Crystal & Space group & Theory & Colour CIELAB (L*) & Colour CIELAB (a*) & Colour CIELAB (b*) & Colour CIELAB (C*) \\
\hline
Ca2RuGa2 & Immm & DFT-r2SCAN & 77 & 2 & 1 & 2 \\
Pd8AlSb2 & Immm & DFT-r2SCAN & 81 & 0.00 & 4 & 4 \\
Ba3Al2Ge2 & C2/m & DFT-r2SCAN & 70 & -1 & -3 & 3 \\
Ca2AgZn6 & Fm-3m & DFT-r2SCAN & 92 & 1 & 6 & 6 \\
copper monotelluride & C2/m & DFT-r2SCAN & 70 & -1 & 6 & 6 \\
SrRhAl6 & P4/mmm & DFT-r2SCAN & 76 & 2 & -2 & 3 \\
NbW5Mo6 & Immm & DFT-r2SCAN & 79 & 2 & -2 & 3 \\
CuAl & C2/m & DFT-r2SCAN & 87 & -1 & -1 & 2 \\
Pd4Cu2Ag3 & C2/m & DFT-r2SCAN & 81 & 1 & 5 & 5 \\
Nb3O & R-3c & DFT-r2SCAN & 80 & 1 & 2 & 2 \\
LaYZnGa & F-43m & DFT-r2SCAN & 80 & 1 & -4 & 4 \\
ErCuAl & P-62m & DFT-r2SCAN & 78 & 0.00 & 0.00 & 0.00 \\
ordered AgGa0.5Al0.5 & Pmm2 & DFT-r2SCAN & 88 & 2 & -1 & 2 \\
TaNb2W3 & P4/mmm & DFT-r2SCAN & 77 & 3 & 0.00 & 3 \\
Sc2MgPd & P4/mmm & DFT-r2SCAN & 77 & -2 & 8 & 8 \\
Sr2Ag6ZnIn & C2/m & DFT-r2SCAN & 89 & -2 & 2 & 3 \\
HfTi4Mn5 & P4/mmm & DFT-r2SCAN & 71 & 3 & -2 & 4 \\
LuAgSi & P-62m & DFT-r2SCAN & 74 & 0.00 & -1 & 1 \\
TbNi10Si2 & P4/nmm & DFT-r2SCAN & 82 & -1 & 1 & 1 \\
YPd3Zn9 & C2/m & DFT-r2SCAN & 85 & 0.00 & 12 & 12 \\
Co2Al & Cmmm & DFT-r2SCAN & 77 & 6 & 3 & 7 \\
MnSnSb & Fmmm & DFT-r2SCAN & 84 & 2 & 2 & 3 \\
BaAg6Bi2 & P4/mmm & r2SCAN+rVV10 & 74 & 3 & -5 & 6 \\
Ta3VMn2 & P4/mmm & DFT-r2SCAN & 79 & 0.00 & 0.00 & 0.00 \\
LuPdCuCd & F-43m & DFT-r2SCAN & 86 & 4 & 38 & 38 \\
Hf2Ru3In & P4/mmm & DFT-r2SCAN & 74 & -2 & -1 & 2 \\
ZrNiC & P-62m & DFT-r2SCAN & 73 & 3 & 3 & 4 \\
Cs2Sc2Sb2S & I4/mmm & r2SCAN+rVV10 & 65 & -4 & -2 & 5 \\
Ti4GaAs & P4/mcc & DFT-r2SCAN & 78 & 0.00 & 5 & 5 \\
Ba2Zn3Si4 & C2/m & DFT-r2SCAN & 75 & 1 & -2 & 2 \\
RhPd2Ga8 & C2/m & DFT-r2SCAN & 82 & 1 & 4 & 4 \\
La2Pt2Ga & C2/c & DFT-r2SCAN & 78 & 2 & 10 & 10 \\